Simulation summary

[RPBE//rev-vdW-DF2] the reaction H2* + O* → OH* + H* on Ru(10-15) precovered with 8.9 O per nm², 1.35 nm² cell (remark: the layer rearranges into a higher form than its reference, and a lower one may exist; the search may have missed a lower arrangement of the layer): ΔE‡ from the separately adsorbed reactants = 0.55 eV